At the DFT-r2SCAN level, MnPd₅As (P4/mmm) shows a unit-cell parameter a of 3.965 Å and a cell length c of 6.932 Å.
According to HSE03, Nb₅Cr₄Fe (P4/mmm) has a total magnetic moment per atom of 0.40 μ_B/atom.
At the DFT-PBEsol level, VAl2Fe (Fmmm) shows a density of states N(E) averaged over approximately E_F ± 0.4 eV of 0.849 states/eV per atom, a spin polarization P close to the Fermi level of 6.61 % and a largest on-site spin moment of 1.867 Bohr magnetons.
According to DFT-HSE06, Cs₂Rb₂K₄PdPt₃Te₈ (P1) (remark: doubtful) has a conduction-band effective mass of 0.48 m₀.
At the DFT-PBEsol level, Cs₂La₂SSe₃ (P3m1) shows a Voigt–Reuss–Hill shear modulus of 19.04 GPa, a Young's modulus (Voigt–Reuss–Hill average) of 48.46 GPa, an elastic stiffness c11 of 61.68 GPa and an elastic stiffness c12 of 24.02 GPa.
According to mBEEF, the (001) face of AgCu₃ (Imma) (7.4 Å thick film) (remark: doubtful: it includes the strain energy of another functional's geometry) has a specific surface energy of 0.89 J m-2.
According to DFT-PBEsol, Ni replacing Rh in Ba₃CaRh₂O₉ (P-3m1) (on 1 of 4 sublattice sites) (remark: doubtful) has a density of states N(E) averaged over approximately E_F ± 0.4 eV of 0.456 states/eV per atom, a total magnetic moment per cell of 6.849 Bohr magnetons and a largest on-site spin moment of 1.091 Bohr magnetons.
At the BEEF-vdW level, Co substituting for Al (next to 1 N) in In6Al2N5P3 (P1) (1 in 4) (remark: doubtful: it includes the strain energy of another functional's geometry) shows a ΔE_sub of 2.31 eV.
According to optB88-vdW, a neutral missing Ge atom in Hf₂GeSb (P6₃/mmc) (32 atoms per supercell) has a density of states N(E) averaged over approximately E_F ± 0.4 eV of 0.517 states/eV per atom.
At the DFT-HSE06 level, Mg₂CdZn₂O₅ (I-4m2) shows a calculated widest band gap in the vicinity of the Fermi level of 2.725 eV and a calculated occupied-unoccupied gap of 2.725 eV.
According to DFT-PBEsol, Sc5ZrAg4 (P4/mmm) has a calculated band gap of 0.00 eV.
According to DFT-HSE06, the (110) face of Hf₃Zr₂C₂N₃ (I4mm) (9.1 Å thick film) (remark: doubtful: it includes the strain energy of another functional's geometry) has a specific surface energy of 1.59 J m-2.
According to r²SCAN+rVV10, a neutral Se self-interstitial in MgSc₅Se₆ (C2/m) (36-atom simulation cell, with respect to the elemental phases) has an E_form of 2.21 eV.
According to DFT-r2SCAN, a neutral Sn-on-Au antisite in Pd₂AuSn₄ (R-3m) (28 atoms per supercell) has a density of states N(E) averaged over approximately E_F ± 0.4 eV of 0.334 states/eV per atom.
According to PET-OMAD-S (machine-learned potential), BaAu₂SnSb (I-4m2) has a lowest Γ-point phonon frequency excluding acoustic modes (imaginary reported as negative) of 44.81 cm⁻¹.
At the DFT-HSE06 level, CsBe₂I₅ (C2) shows a calculated widest band gap in the vicinity of the Fermi level of 5.100 eV and a calculated occupied-unoccupied gap of 5.100 eV.
According to DFT-HSE06, the (110) face of Pd₂AgSn (Fm-3m) (6.8 Å thick film) has an electron work function of 4.54 eV.
At the SevenNet-0+D3(BJ) (machine-learned potential) level, N substituting for As (next to 4 In) in In3Ga2As2Sb3 (R3m) (1 in 8) shows a ΔE_sub of 1.51 eV.
At the DFT-HSE06 level, a neutral missing Zr atom in ZrTi₃CrC₅ (R3m) (40-atom simulation cell, with respect to the elemental phases) (remark: doubtful: it includes the strain energy of another functional's geometry) shows an E_form of 7.26 eV.
At the DFT-r2SCAN level, Pt₈Te (I4/mmm) shows a volume per atom of 16.0 A^3/atom.
At the DFT-r2SCAN level, S replacing Br (next to 2 Be) in CsBeBr₃ (Cmc2₁) (on 1 of 18 sublattice sites) shows a unit-cell parameter a of 7.575 Å, a b-axis lattice constant of 14.19 Å, a cell length c of 6.261 Å, a mean dopant–neighbour distance over the 2 closest atoms of 2.072 Å and a relative change in volume per atom of -0.188 %.
At the SG4 level, Ca₂SiO₄ (C2/c) shows a calculated band gap of 4.54 eV.
At the DFT-PBEsol level, a neutral Cu-on-W antisite (14-fold site) in WCu4 (Pm) (30-atom cell) shows a density of states N(E) averaged over approximately E_F ± 0.4 eV of 0.547 states/eV per atom.
According to DFT-r2SCAN, Ba₄Se₃Te (I4/mmm) has a Voigt–Reuss–Hill shear modulus of 21.38 GPa, a Young's modulus (Voigt–Reuss–Hill average) of 53.60 GPa, an elastic stiffness c11 of 82.98 GPa, an elastic stiffness c12 of 12.28 GPa, an elastic stiffness c13 of 12.68 GPa and an elastic stiffness c33 of 84.65 GPa.
At the r²SCAN+rVV10 level, the (101) face of CaGe₃ (I4/mmm) (12.6 Å thick film) shows a specific surface energy of 0.79 J m-2.
According to DFT-r2SCAN, a neutral Rh-on-Sc antisite (14-fold site) in Sc6RhTe2 (P31m) (27-atom cell) has a displacement d_max of the most displaced host atom of 0.302 Å.
At the r²SCAN+D4 level, the (100) face of AgGa₂AsSe₂ (I-4m2) (6.0 Å thick film) shows a specific surface energy of 0.67 J m-2.
According to DFT-PBEsol, neutral interstitial He in AgGaBr₂I₂ (P1) (30 atoms per supercell) has a calculated widest band gap in the vicinity of the Fermi level of 2.446 eV and a calculated occupied-unoccupied gap of 2.446 eV.
At the BEEF-vdW level, the (001) surface of EuH2 (Pnma) (13.8 Å film) (remark: doubtful: it includes the strain energy of another functional's geometry) shows a specific surface energy of 0.75 J m-2.
According to DFT-PBEsol, the (110) surface of TiAuAl (I4mm) (8.3 Å film) has a specific surface energy of 1.63 J m-2.
According to DFT-r2SCAN, Hf₃Co₂Ga₄ (P3) has a density of states N(E) averaged over approximately E_F ± 0.4 eV of 0.468 states/eV per atom.
According to WC, Ti₈FeCoRh₂ (I4/mmm) (remark: doubtful: it includes the strain energy of another functional's geometry) has an alloy formation enthalpy from the P4/mmm parent compounds Ti₄CoRh and Ti₄FeRh of 0.771 meV/atom.